First-principles data

Co2PtNi9 [P4/mmm] was studied in WC, where its average DOS within approximately ±0.4 eV of the Fermi level equals 1.389 states/eV per atom, its spin polarization near the Fermi level equals -62.53 % and its largest atomic spin magnetic moment equals 1.758 μB.

Within TPSS, AgCu2Al [No. 156] is found to have an average DOS within approximately ±0.4 eV of the Fermi level of 0.260 states/eV per atom.

W2Mo2GeSi7 [No. 99] (-1.2% (001) biaxial strain) was studied in GGA-PBE, where its average DOS within approximately ±0.4 eV of the Fermi level equals 0.148 states/eV per atom, its E_strain equals 6.112 meV atom⁻¹ and its average in-plane normal stress (+ tensile, − compressive) equals -5.858 GPa.

Within WC, ScMn4Al8 [No. 139] (+1% [100] uniaxial strain) is found to have an average DOS within approximately ±0.4 eV of the Fermi level of 0.666 states/eV per atom.